Computed values

When Pb3HgSnTe5 (R3m) is calculated with DFT (PBEsol), the softest optical mode frequency at q = 0 (negative if unstable) is 30.51 1/cm.

When Ag2InGaO4 (#187) is calculated with DFT (PBEsol), the softest optical mode frequency at q = 0 (negative if unstable) is 17.68 1/cm, the average κL at 300 K is 11.76 W/(m K), the in-plane (⊥ c) lattice thermal conductivity at 300 K is 10.18 W/(m K) and the directionally averaged lattice thermal conductivity at 300 K without isotope scattering is 11.83 W/(m K).

We ran PET-MAD-S 1.6 (machine-learned potential) on AgCu2I4 (P-42m) (+2.4% biaxial strain in the (001) plane) and found that its softest optical mode frequency at q = 0 (negative if unstable) is 41.58 1/cm.

We ran r2SCAN meta-GGA on ordered SnS0.2Se0.8 (#12) and found that its softest optical mode frequency at q = 0 (negative if unstable) is -59.86 1/cm.